AlₓGa₁₋ₓAs (x = 0.3125)/AlₓGa₁₋ₓAs (x = 0.9375) (substrate: GaAs(001)) was studied in HSE06+SOC, where its ΔE_c (Al₀.₉₃₇₅Ga₀.₀₆₂₅As relative to Al₀.₃₁₂₅Ga₀.₆₈₇₅As) equals -0.117 eV, its ΔE_v (Al₀.₃₁₂₅Ga₀.₆₈₇₅As relative to Al₀.₉₃₇₅Ga₀.₀₆₂₅As) equals 0.367 eV, its theoretical bandgap of Al₀.₃₁₂₅Ga₀.₆₈₇₅As equals 1.718 eV and its theoretical bandgap of Al₀.₉₃₇₅Ga₀.₀₆₂₅As equals 1.968 eV.
β-Ga₂O₃/β-(InₓGa₁₋ₓ)₂O₃ (x = 0.125) (substrate: β-In₀.₂₅Ga₁.₇₅O₃(2̄01)) was studied in a dielectric-dependent hybrid+SOC (remark: this method failed a lab check: barrier for holes), where its ΔE_v (β-Ga₂O₃ relative to β-In₀.₂₅Ga₁.₇₅O₃) equals -0.057 eV.